Within HSE06, Ba1 Cd1 O4 Sn1 (#26) is found to have a theoretical E$_{gap}$ of 3.07 eV.
fergusonite lutetium orthotantalate (#15) (ε$_{biax}$ = -1.6% in the (001) plane) was studied in optB88-vdW, where its theoretical E$_{gap}$ equals 4.02 eV.
Within MS0, Cd1 Ti2 (#139) is found to have a theoretical E$_{gap}$ of 0.00 eV.
Al1 Ta1 W1 (#42) was studied in SOGGA, where its theoretical E$_{gap}$ equals 0.00 eV.